clean W(110) surface, reaction HfI4 → HfI3* + I* at a full inhibitor layer of 3-hexyne (bound by hexyne → C6H9* + ½ H2; 3.4 per nm²), less one molecule per cell,, lateral cell area: 1.48 nm²
functional: r²SCAN+rVV10
remark: an unconfirmed saddle
reacting Hf-I distance at the transition state: 4.28 Å
reacting Hf-W distance at the transition state: 3.85 Å
reacting I-W distance at the transition state: 2.89 Å